Within ωB97M-V//ωB97X-D3(BJ), gaseous Ir(iPr-amd) (name: (N,N'-diisopropylacetamidinato)iridium) (remark: a ground state's spin is unsure) is found to have a weight of Ir-centered 5d orbitals in the rearranged anion's excess-electron orbital of 79 %, a weight of N-centered 2p orbitals in the rearranged anion's excess-electron orbital of 14 % and a r_rms of the excess-electron orbital (rearranged anion) of 1.6 Å.